Simulation summary

Crystal; Symmetry; Case; Theory; Remark; Result
CoNi₃Si₈; C2/m; under +3.6% shear between [010] and [100]; DFT (PBE); -; "density of states within about 0.4 eV of the Fermi level 0.219 states/eV per atom; energy relative to the unstrained cell 2.630 meV/atom; shear stress 1.727 GPa"
ordered Hf₀.₂₅Zr₀.₅Ti₀.₂₅Si; Pm; -3% biaxial strain in (001), no Poisson relaxation; DFT (PBE); doubtful: the average over energy may be far from the value at the Fermi level itself, and can even change the other way; density of states within about 0.4 eV of the Fermi level 0.322 states/eV per atom
WFeCu₂Sb₂; P4mm; uniaxial strain ε = +4.5% along [110]; DFT (PBEsol); doubtful: the average over energy may be far from the value at the Fermi level itself, and can even change the other way; density of states within about 0.4 eV of the Fermi level 0.736 states/eV per atom
YMn₂GeC; Cmcm; spin polarization neglected; DFT (r2SCAN); -; density of states within about 0.4 eV of the Fermi level 0.910 states/eV per atom
AuAg2Cu2In7; P2; -; DFT (PBEsol); -; density of states within about 0.4 eV of the Fermi level 0.358 states/eV per atom
Pt5Ni3Ge2Si6; Pm; +1.5% uniaxial strain along [100]; DFT (PBE); -; "density of states within about 0.4 eV of the Fermi level 0.308 states/eV per atom; energy relative to the unstrained cell 1.970 meV/atom; uniaxial stress, positive in tension 2.766 GPa"
TlIn; Fd-3m; -; DFT (PBEsol); -; density of states within about 0.4 eV of the Fermi level 0.539 states/eV per atom
TaSn₃Se₈; P2/m; biaxially strained by +0.5% in the (010) plane; PBE+D3(BJ); -; "density of states within about 0.4 eV of the Fermi level 0.240 states/eV per atom; energy relative to the unstrained cell 0.318 meV/atom; mean in-plane stress, positive in tension 0.412 GPa"
Ag₃Bi₂PS₆; P-3m1; -; PBE+D3(BJ); doubtful; density of states within about 0.4 eV of the Fermi level 0.094 states/eV per atom
Co₂Ni₃Si₁₀; C2/m; biaxially strained by +1% in the (001) plane; DFT (PBE); -; "density of states within about 0.4 eV of the Fermi level 0.193 states/eV per atom; energy relative to the unstrained cell 2.020 meV/atom; mean in-plane stress, positive in tension 2.351 GPa"
TiIr2NbO8; Cmmm; at 4 GPa; DFT (r2SCAN); -; density of states within about 0.4 eV of the Fermi level 0.271 states/eV per atom
AlB₃As₄; Imm2; P = 1.5 GPa; DFT-LDA; -; density of states within about 0.4 eV of the Fermi level 0.155 states/eV per atom